According to SCAN0, CrO in P42/mmc (biaxially strained by -1.6% in the (001) plane) has a net spin moment of 0.00 μB/atom.
At the HSE06 level, Zn2AgAu in Fm-3m shows an elastic constant C44 of 61.98 GPa and a Poisson's ratio from the Hill-averaged bulk and shear moduli of 0.381.
At the PBEsol level, Be4HgSSe4 in R3m shows a directionally averaged hole effective mass (harmonic mean) of 0.415 m₀.
According to PBEsol, CaBeO2 in I-42d (biaxially strained by +1% in the (001) plane) has a lowest photon energy hν with α ≥ 10 μm⁻¹ of 5.600 eV, a reflectivity at 589 nm of 10.99 %, a n at 589 nm of 1.992, an extinction coefficient κ (λ = 589 nm) of 0.000, a n at 193 nm of 2.573 and an extinction coefficient κ (λ = 193 nm) of 0.719.